formula  space group  theory  volume [Å³ per atom]
RuAsS  P2₁  PBEsol  15.9